Calculated properties

bare Cu2O(111), Mo atom (bonded to 6 C, and to 2 Cu of the surface) of intact adsorbed Mo(CO)6, coverage 0.81 per nm² / r2SCAN ΔSCF on r2SCAN+rVV10 geometries (remark: not checked against measurements; another termination may be more stable; the surface is metastable, as it has a lower form; partly dissociated, with a bond stretched by over 18%; includes a rearrangement of the slab; a bond of the surface opens; less sure for a transition metal in a compound) / initial-state part of the Mo 3d5/2 shift (relative to Mo bonded to 6 C in gaseous hexacarbonylmolybdenum): 0.73 eV